| formula | symmetry | system | method | remark | result |
|---|---|---|---|---|---|
| antipolar orthorhombic Pbca HfO2 with a lanthanum cation fraction of 6.25% and a compensating oxygen-vacancy concentration of 1.56% of O sites | - | polar-phase (001) in-plane lattice, ε_∥ = +1%, this phase in its lowest-energy epitaxial orientation, single quasirandom Hf30La2O63 supercell | HSE06 on r2SCAN+rVV10 geometries | not checked against measurements | highest filled level relative to the polar Pca21 film's (aligned at the anions) -0.03 eV; lowest empty level relative to the polar Pca21 film's (aligned at the anions) 0.17 eV |
| a shorted capacitor of wurtzite AlN (0001) between WSi2(110) electrodes | - | 8 cation planes thick, tetragonal WSi2 strained to fit the film, abrupt single-domain model, polarized from bottom to top, with one N vacancy in the outermost layer at the top interface, one per 75 Å², neutral cell, planes counted from the interface that the polarization points away from | r2SCAN+rVV10 | not checked against measurements; an electrode reconstructed | out-of-plane polar cation-anion offset in cation plane 1 0.57 Å; out-of-plane polar cation-anion offset in cation plane 2 0.59 Å; out-of-plane polar cation-anion offset in cation plane 3 0.59 Å; out-of-plane polar cation-anion offset in cation plane 4 0.59 Å; out-of-plane polar cation-anion offset in cation plane 5 0.59 Å; out-of-plane polar cation-anion offset in cation plane 6 0.59 Å |
| reaction 2 Ni(iPr-amd)2(g) + 1/2 Si2Cl6(g) + 15/2 H2(g) → Ni2Si(s) + 4 CH3CH(CH3)NCHCH3(g) + 4 CH3CHCH2(g) + 3 HCl(g) + 4 NH3(g) | - | iPr-amd: N,N'-diisopropylacetamidinate | RPBE//rev-vdW-DF2 | this method missed its lab check, putting depositions too far uphill | electronic reaction energy -3.53 eV; reaction free energy with each gas at 1 bar (200 °C) -8.45 eV; reaction free energy with each gas at 1 bar (300 °C) -9.57 eV; reaction free energy with each gas at 1 bar (400 °C) -10.64 eV |
| an α-In2Se3-type monolayer of In2Se3 | - | at -2% biaxial strain, in a form with sixfold metals and the middle anion off-centre, on the polar form's lattice | DFT-LDA | not checked against measurements | energy relative to the polar form -70.19 meV per 5-atom cell |
| the gas-phase protolysis WCl4F + HF → WCl3F2 + HCl | - | - | ωB97X-D3(BJ) | - | activation entropy at 298 K and 1 bar (from separated reactants, doublet path) -142.7 J/(mol K); zero-point contribution to the activation enthalpy (from separated reactants, doublet path) -3.1 kJ/mol |
| Ir(CH2CHCHCH)_ads → Ir_ads + CH2CHCHCH_ads on iridium (100) | - | - | r2SCAN+rVV10//rev-vdW-DF2 | the same calculation in rev-vdW-DF2 missed its lab check | activation barrier from the adsorbed reactant 0.74 eV |
| CoSi2 | Fm-3m, No. 225 | (111) cleavage with Al replacing Si atoms at the fracture plane, CaF2-type structure, Al areal density 2.05 nm⁻² or 1 per 4 in-plane primitive cells, neutral supercell, cut between layers spaced 1.53 Å, Si outermost on both faces | r²SCAN | - | rigid separation energy (at a rigid opening of 0.25 Å) 0.390 J/m²; rigid separation energy (at a rigid opening of 0.45 Å) 0.963 J/m²; rigid separation energy (at a rigid opening of 0.65 Å) 1.534 J/m²; rigid separation energy (at a rigid opening of 0.9 Å) 2.141 J/m²; rigid separation energy (at a rigid opening of 1.4 Å) 2.920 J/m²; rigid separation energy (at a rigid opening of 2.2 Å) 3.316 J/m² |
| Zr at the coincidence interface of Rh(111) with cubic (3C) SiC(111) terminated by Si | - | solute coverage 1 atom per 0.75 nm², 4:3 coincidence cell, 30° rotation, SiC strained 0.7% and 0.7% | r²SCAN | not checked against measurements; an idealized interface, with no sites tried inside the SiC | segregation energy from a substitutional site in bulk Rh (negative if bound) (most stable site) -0.31 eV |
| diamond (C) | - | Ti substitutional, μ_tot(q = +1) = 1 μB, μ_tot(q = 0) = 0 μB | HSE06 + one-dimensional multiphonon theory | such values missed their lab check badly, and real capture can be far faster | direct multiphonon capture cross-section at 300 K (hole capture at charge 0) 5.3e-15 cm²; direct multiphonon capture cross-section at 150 K (hole capture at charge 0) 7.4e-15 cm²; direct multiphonon capture cross-section at 450 K (hole capture at charge 0) 4.5e-15 cm²; direct multiphonon capture coefficient at 300 K (hole capture at charge 0) 8e-08 cm³/s; activation energy of the capture cross-section near 300 K (hole capture at charge 0) -0.01 eV |
| non-crystalline In–Ga–Zn oxide with [In]:[Ga]:[Zn] = 3:2:1 | - | O atom (neighbours Ga at 1.85 Å (which has 4 O), Zn at 1.95 Å (4 O), In at 2.16 Å (5 O)), quenched, defect-free, sample ID 1, 1 eV broadening applied, energy calibrant: measured ZnO peak | r2SCAN with half a core hole | not checked against measurements; a learned potential made the glass | peak cross-section of the O K-edge absorption (1st of 3 peaks) 0.99 Mb; peak cross-section of the O K-edge absorption (2nd of 3 peaks) 0.87 Mb; peak cross-section of the O K-edge absorption (3rd of 3 peaks) 0.50 Mb |
| theta-Al2O3 | C2/m | Mg on Al's site next to N on O's site, charge +1, spin 1/2, on the O site with 3 Al at a mean 1.83 Å and the Al site with 6 O at a mean 1.93 Å, about C1 symmetry, nucleus: Al with 5 O at 1.87 to 1.93 Å and 1 N at 2.10 Å, 2.1 Å from the atom with the most spin | HSE | - | quadrupole coupling eQVzz/h of ²⁷Al 3.53 MHz; field-gradient asymmetry η 0.61; net spin on the atom (in its Voronoi cell) -0.001 electrons; net s spin on the atom (in its PAW sphere) -0.001 electrons; net p spin on the atom (in its PAW sphere) -0.002 electrons; net d spin on the atom (in its PAW sphere) 0.001 electrons |
| monoclinic-phase HfO2 (-111), bare prior to replacing O with 2 Br (0.8 per square nanometre) | - | recoil ejection of HfBr from the surface, outward-normal kick to the whole HfBr group incl. shared ligands, 6 Hf-O and 1 Br-Hf bonds to the surface, Hf 2.67 Å below the highest atom, 1.31 nm² cell, 0 K | r2SCAN molecular dynamics | not checked against measurements | outward kinetic energy left to the HfBrO2 once it has escaped (estimated after a recoil of 30.61 eV) 11.60 eV |
| amorphous In-Ga-Zn oxide (In:Ga:Zn = 2:3:1) | - | O atom (bonded to 3 In; 3.69 Å from the defect) at an O vacancy (charge +2; the missing O was bonded to 2 In and 1 Ga; nearest metals In at 1.7 Å, Ga at 2.1 Å, In at 2.5 Å, Ga at 2.8 Å and Zn at 3.0 Å) | LAK on r2SCAN geometries | such values missed their lab check; a learned potential made the glass; includes a lasting rearrangement of the glass | quadrupole coupling C_Q of ¹⁷O 5.12 MHz |
| ordered Hf0.5Zr0.5O2 | Pc, No. 7 | substitutional Cr on the Hf site, polar orthorhombic phase, Hf and Zr in alternate (001) planes, charge 0, spin 1, about C1 symmetry, nucleus: Zr with 7 O at 2.04 to 2.33 Å, 3.34 Å from the atom with the most spin | PBEsol on HSE06 geometries | - | net spin on the atom (in its Voronoi cell) 0.006 electrons |
| TaCl5 adsorbate on Si(111) with a complete Si–Cl termination layer | - | intact molecule, surface coverage 0.87 nm^-2 | r2SCAN+rVV10 | - | deformation energy of the surface 0.00 eV; deformation energy of the adsorbate 0.00 eV; interaction energy of the deformed adsorbate and surface -0.36 eV; nonlocal dispersion term of the adsorption energy -0.27 eV; zero-point energy change on adsorption 0.01 eV; highest harmonic wavenumber of the adsorbate 409 cm-1 |
| ZrSiO4 with an amorphous structure | - | reaction Si-O + H2 → Si-H + H-O of one molecule with one Si-O bond, at a representative 1.65 Å Si–O bond, with the attacked Si coordinated by 4 O, and the leaving O by 1 Si and 2 Zr at 98° and 139° to that bond | r2SCAN+rVV10 | a learned potential made the glass | zero-point correction to the energy of the molecule beside the bond before it reacts (relative to the free gas and the empty glass) 0.16 eV |
| h-BN | P63/mmc, No. 194 | substitutional C on the B site, μ_tot(q = 0) = 1 μB, μ_tot(q = -1) = 0 μB | r²SCAN | such values missed their lab check | relaxation energy (charge 0, from the geometry of charge -1) 0.86 eV; Huang Rhys factor (charge 0, from the geometry of charge -1) 28; effective phonon energy (charge 0, along the 0/-1 configuration coordinate) 27 meV; relaxation energy (charge -1, from the geometry of charge 0) 0.50 eV; Huang Rhys factor (charge -1, from the geometry of charge 0) 9.1; effective phonon energy (charge -1, along the 0/-1 configuration coordinate) 45 meV |
| α-quartz SiO2 | P3221 | Cd on Si's site, charge +1, spin 3/2, about C1 symmetry, nucleus: O with 1 Si at 1.59 Å and 1 Cd at 2.02 Å, 2.58 Å from the atom with the most spin | PBEsol on HSE06 geometries | a lower, rearranged state exists | isotropic ¹⁷O hyperfine coupling a -14.3 MHz; axial ¹⁷O hyperfine coupling b (A∥ = a + 2b) -10.1 MHz; quadrupole coupling eQVzz/h of ¹⁷O 2.72 MHz; net spin on the atom (in its Voronoi cell) 0.235 electrons |
| pristine TiN(100) | - | surface Ti atom (bonded to 5 N, and to Br of the adsorbate; level with the adsorbate-free surface's top heavy atom) beside adsorbed atomic Br, surface concentration Γ = 0.86 nm⁻² | r2SCAN ΔSCF on r2SCAN+rVV10 geometries | its lab check passed, but had no case like this | core-level Ti 2p3/2 binding-energy shift (relative to the substrate's own line) 0.44 eV; initial-state part of the Ti 2p3/2 shift (relative to the substrate's own line) 0.54 eV; final-state (screening) part of the Ti 2p3/2 shift (relative to the substrate's own line) -0.10 eV |
| CaF2 (111) surface | - | ligand transfer F* + SiCl4 → Cl* + SiFCl3, which hands Cl to a top Ca atom (originally bonded to 7 F), in-plane supercell area: 1.52 nm2 | transition-state theory on rev-vdW-DF2//r2SCAN+rVV10 | r2SCAN+rVV10 missed its lab check on barriers | log10 of the rate of crossing the barrier in s⁻¹ (from the gas at 1 Torr, per free site, 150 °C) -1.2; log10 of the rate of crossing the barrier in s⁻¹ (from the gas at 1 Torr, per free site, 250 °C) -0.8; log10 of the rate of crossing the barrier in s⁻¹ (from the gas at 1 Torr, per free site, 350 °C) -0.4 |
| rutile SnO2 | P42/mnm | N on O's site next to Nb on Sn's site, charge 0, Cs symmetry, local vibrational mode: the only one, mainly a stretch of Nb-N | r²SCAN | - | share of the mode's kinetic energy (on the defect's N) 0.78; share of the mode's kinetic energy (on a Nb 1.86 Å from the defect's N) 0.04; angle of the motion from the c axis (for the defect's N) 56 degrees |
| gas-phase formation of Hf(OH)3I and HI from Hf(OH)2I2 and H2O by protonolysis | - | - | PBE0-D3(BJ)//ωB97X-D3(BJ) | the same calculation in ωB97M-V missed its lab check on transition metals' reaction enthalpies | reaction enthalpy at 298 K 21.0 kJ/mol |
| Si–C bond scission in Si(OH)F2–CH3 (low-k SiCOH cluster model) by HF together with H3O⁺ in water | - | associative mechanism, 3 additional explicit waters, preformed etchant complex at 1 mol/L | ωB97M-V/C-PCM//B3LYP-D4 | this method missed its lab check; the change with temperature is unreliable | log10 of the Eyring rate per bond in s⁻¹ (80 °C, 1 mol/L of preassociated etchant) -11.9 |
| (Ga, Ta) co-doped BaZrO3 perovskite (1 Ga and 1 Ta on Zr sites per 8 f.u.) | - | stress-free P4/m structure, most stable ordering found, pseudocubic frame with a ≤ b ≤ c | DFT-LDA | the same calculation in PBEsol on the r2SCAN+rVV10 structure missed its lab check | optical permittivity along a 4.95; optical permittivity along b 4.95; optical permittivity along c 4.98 |